DFT results

r2SCAN+rVV10 with HSE06 band edges predicts that InSe(0001) (P-6m2) with a tetragonal SnF4(001) overlayer has a valence offset (film less substrate) of -5.31 eV and a conduction offset (film less substrate) of -0.866 eV.

r2SCAN+rVV10 with HSE06 band edges predicts that F-43m CdS(110) on R-3m Sr2NI(10-14) has a valence offset (film less substrate) of -1.18 eV and a conduction offset (film less substrate) of -1.87 eV.

r2SCAN+rVV10 with HSE06 band edges predicts that R-3 ScCl3(0001) on P63/mmc MoTe2(0001) has a valence offset (film less substrate) of -3.73 eV and a conduction offset (film less substrate) of 0.214 eV.

r2SCAN+rVV10 predicts that rhombohedral MnTiO3(01-12)/orthorhombic Ge2ON2(110) has a work of separation of 2.32 J/m², a shortest distance across of 1.78 Å and an interface dipole of -0.599 eV.

r2SCAN+rVV10 gives 3C-Ag(111)/emplectite BiCuS2(001), fit 3 (remark: this method failed a lab check: work of separation) a work of separation of 0.891 J/m².

r2SCAN+rVV10 with HSE06 band edges gives cubic CaO(100) with a cubic ZnSe(110) overlayer a valence offset (film less substrate) of 0.555 eV and a conduction offset (film less substrate) of -2.42 eV.

r2SCAN+rVV10 predicts that monolayer MoSi2N4 on Nb2CS2 has a unrelaxed work of separation of 0.330 J/m², a spacing of 3.26 Å, a work function of the contact of 5.77 eV and a change of vacuum level on adding the sheet of -0.365 eV.

r2SCAN+rVV10 predicts that single-layer WSe2 supported on ZrN(100) has a unrelaxed work of separation of 0.882 J/m², a spacing of 3.03 Å, a work function of the contact of 2.21 eV and a change of vacuum level on adding the sheet of 1.55 eV.

r2SCAN+rVV10 gives P-421m BaS3(100) on P42/mmc PtS(100), fit 3 a work of separation of 1.26 J/m², a shortest distance across of 2.32 Å and an interface dipole of -0.569 eV.

r2SCAN+rVV10 predicts that cubic TiN(100)/cubic RbAu(100), fit 3 has a shortest distance across of 2.71 Å and an interface dipole of -1.32 eV.

r2SCAN+rVV10 gives monoclinic Pb2O3(100)/cubic Rb2S(110) a work of separation of 0.832 J/m², a shortest distance across of 2.68 Å and an interface dipole of 0.981 eV.

r2SCAN+rVV10 with HSE06 band edges gives trigonal GaPO4(0001) contacted by MgCu2-type ScNi2(111) (remark: this method failed a lab check: a barrier's change between two metals on one substrate) an electron barrier of 1.30 eV and a hole barrier of 5.42 eV.

r2SCAN+rVV10 predicts that face-centered cubic Pt(111)/tetragonal GeO2(110), fit 3 has a shortest distance across of 2.08 Å and an interface dipole of -0.653 eV.

DFT (r2SCAN) predicts that amorphous Hf2Y2O7 on GaN (remark: a learned potential made the glass) has an insulator density of 7.04 g/cm³ and an insulator's optical permittivity of 3.93.

r2SCAN+rVV10 with HSE06 band edges gives orthorhombic SiSe2(010) with a trigonal HfS2(0001) overlayer a valence offset (film less substrate) of -0.251 eV and a conduction offset (film less substrate) of -1.06 eV.

r2SCAN+rVV10 with HSE06 band edges predicts that a bilayer with W0.75Mo0.25Te2 on top of SnS has an electron barrier from the lower sheet into the upper of -0.648 eV.

r2SCAN+rVV10 gives two-layer SnPO3F a work of separation of 0.314 J/m², a shear stiffness of 43.8 GPa/nm and a gap between the layers' outermost nuclei of 1.76 Å.

r2SCAN+rVV10 gives scheelite ZrGeO4(001)/tetragonal AgYTe2(001) a work of separation of 0.890 J/m², a shortest distance across of 2.29 Å and an interface dipole of -0.277 eV.

r2SCAN+rVV10 gives TaN(11-20) (P-6m2)/tetragonal AgInS2(103), fit 2 (remark: this method failed a lab check: work of separation) a work of separation of 2.53 J/m².

r2SCAN+rVV10 predicts that Fm-3m Yb(111) on P63/mmc Os(0001) has a work of separation of 3.61 J/m², a shortest distance across of 2.71 Å and a contact potential of -2.41 eV.

r2SCAN+rVV10 gives trigonal Ni2In3(0001)/tetragonal MnAl(201) a work of separation of 2.11 J/m², a shortest distance across of 2.56 Å and a contact potential of 0.0425 eV.

DFT (r2SCAN) predicts that the interface between Ru and InGaP2(110) has an interface energy of 0.864 J/m².

r2SCAN+rVV10 predicts that trigonal TiTe2(0001)/rhombohedral ZnPdF6(0001) has a shortest distance across of 2.84 Å and an interface dipole of -3.15 eV.

r2SCAN+rVV10 predicts that body-centered cubic Mo(110)/hexagonal BeO(11-20) has a shortest distance across of 2.25 Å and an interface dipole of 0.963 eV.

r2SCAN+rVV10 predicts that hexagonal Re(10-11)/orthorhombic Sr2Sn(100) (remark: this method failed a lab check: work of separation) has a work of separation of 1.85 J/m².

r2SCAN+rVV10 with HSE06 band edges gives a bilayer with WSSe on top of ZrSSe (remark: this method failed a lab check: barrier for holes) a hole barrier from the lower sheet into the upper of -1.05 eV.

r2SCAN+rVV10 predicts that face-centered cubic Ac(111)/tetragonal Ti5Si4(100) has a work of separation of 2.58 J/m², a shortest distance across of 2.72 Å and a contact potential of -0.589 eV.

HSE06 + SOC gives the In0.8125Al0.1875As0.625Sb0.375/GaSb0.9375As0.0625 heterojunction, (110) orientation, at the in-plane lattice constant of InAs an electron barrier from the first layer into the second of 0.446 eV, a hole barrier from the first layer into the second of -0.285 eV, a computed first layer's gap of 0.382 eV and a computed second layer's gap of 0.544 eV.

r2SCAN+rVV10 with HSE06 band edges predicts that tetragonal SrTiN2(001) with a cubic CdSe(100) overlayer has a valence offset (film less substrate) of -0.703 eV and a conduction offset (film less substrate) of -1.23 eV.

r2SCAN+rVV10 predicts that orthorhombic perovskite CaMnO3(001)/cubic HfO2(110), fit 2 has a work of separation of 1.84 J/m², a shortest distance across of 2.14 Å and an interface dipole of -0.496 eV.

r2SCAN+rVV10 with HSE06 band edges predicts that cubic SrTiO3(110) with a hexagonal InN(11-20) overlayer, fit 2 has a valence offset (film less substrate) of 1.51 eV and a conduction offset (film less substrate) of -1.14 eV.

r2SCAN+rVV10 predicts that Fm-3m Al(100) on Pnnm RuSb2(010), fit 4 has a shortest distance across of 2.46 Å and an interface dipole of -0.497 eV.